Computed values

Crystal & Space group & Theory & Result \\
\hline
K3PmAc2S6 & C2/m & r²SCAN+rVV10 & formation energy from the elements -2.17 eV atom⁻¹ \\
Sc₂NiPdSb₂ & Pm & r²SCAN shifted to the HSE06 gap+SOC & calculated blueshift of the absorption onset from the bandgap 0.95 eV; E_onset (direct absorption, α = 10/μm) 1.36 eV; direct contribution to the absorption coefficient at 589 nm 33 per μm; limiting efficiency of a 0.5-micrometre-thick solar cell based on the direct absorption spectrum 0.7 % \\
AlBS₃ & Cmc2₁ & r²SCAN+rVV10 & bulk modulus divided by modulus of rigidity 1.51; compressional wave velocity 5.98 km/s; speed of sound (transverse waves) 3.55 km/s; v_m 3.93 km/s; T_D 458 K; κ_L,min 1.1 W/m-K \\
C₂₈H₃₆S₂ & P1̄ & r²SCAN+rVV10 & energy separation between the two highest valence bands 0.26 eV \\
La₄RhSi & C2/c & r²SCAN & electric field gradient V_zz at Rh 17.8 ×10²¹ V/m²; electric field gradient asymmetry η at the rhodium nucleus 0.22; electric field gradient V_zz at Si 2.70 ×10²¹ V/m²; electric field gradient asymmetry η at the silicon nucleus 0.22 \\
RbCaHgBr₅ & C2/c & r²SCAN+rVV10 & formation energy relative to the convex hull 43 meV atom⁻¹; cohesive energy per atom 2.95 eV atom⁻¹; calculated density 4.25 g/cm^3; SOC-corrected formation energy -1.545 eV atom⁻¹ \\
fcc Y & Fm3̄m & r²SCAN & ε_2 at 3 eV excluding the intraband (Drude) term 8.3; ε_2 at 5 eV excluding the intraband (Drude) term 2.8 \\
TiIrGa5 & P4/mmm & r²SCAN & cell volume per atom 16.2 Å³ per atom \\